CaTiPt2Sn (I-4m2) by r2SCAN -> formation enthalpy -0.87 eV/atom
Al$_{5}$Rh$_{3}$ (Fmm2) by HSE06 (remark: doubtful: it includes the strain energy of another functional's geometry) -> formation enthalpy -0.86 eV/atom